r²SCAN on HSE06 geometries gives a S–Mn defect pair (S(N)–Mn(Ga)) in alpha-GaN (charge +1, spin 2, about Cs symmetry, nucleus: Mn with 3 N at 1.90 to 1.97 Å and 1 S at 2.34 Å, part of the defect and with the most spin) (remark: not checked against measurements) a nuclear quadrupole coupling constant of ⁵⁵Mn of -35.8 MHz.